bixbyite In2O3 in Ia-3, Na on In's site, charge -1, spin 1/2, on the In site with 6 O at a mean 2.18 Å, about C1 symmetry, nucleus: In with 6 O at 2.08 to 2.40 Å, 2.4 Å from the atom with the most spin; PBEsol on HSE06 geometries (remark: this charge is never the stable one; the isotropic part lacks core polarization); isotropic ¹¹⁵In hyperfine coupling a: -145 MHz; axial ¹¹⁵In hyperfine coupling b (A∥ = a + 2b): 2.06 MHz